When Ba2Co2SiGe (Imma) is calculated with r2SCAN meta-GGA (remark: doubtful: it includes the strain energy of another functional's geometry), the BaCoSi–BaCoGe mixing energy (P4/nmm endmembers as reference) is 3.637 meV atom⁻¹.